Simulation summary

Calculations on trigonal BaPb2Te3 (No. 164) with GLLB-SC yield a m_h* (harmonic average over directions) of 0.360 m₀.
Calculations on cubic NbRh2Al (No. 225) with DFT-PBEsol yield a volume of 14.8 Å³ per atom.
Calculations on 1T-NbSe2 (No. 164) (ε_[1-100] = -1.2%, uniaxial) with DFT (LDA) yield an electronic density of states near the Fermi level (within about 0.2 eV) of 0.595 states/eV per atom and an average Fermi velocity of 4.595 10⁵ m/s.
With SCAN, we obtain for rhombohedral Rb2KAu3Bi2 (No. 166) a theoretical band-gap energy of 1.20 eV.
With HSE06+D3, we obtain for trigonal BeSe (No. 164) (fixed BeS cell) an average electron effective mass of 0.46 m₀.
Calculations on monoclinic Li2CdSiSe3Te (No. 8) (0.5 GPa) with DFT-PBEsol yield a θ_D^el of 201.5 K.
With DFT (r2SCAN), we obtain for hexagonal LaCuGe (No. 187) (-0.75% equibiaxial strain in (0001)) an electronic density of states near the Fermi level (within about 0.2 eV) of 0.597 states/eV per atom, an average Fermi velocity of 2.477 10⁵ m/s, a strain energy of 1.679 meV atom⁻¹ and an average in-plane stress (tensile positive) of -1.562 GPa.
With hybrid DFT (HSE06), we obtain for monoclinic Ca4Hf3TiO11 (No. 6) (fixed Sr4Hf3TiO11 cell) a theoretical minimum direct energy gap of 1.341 eV.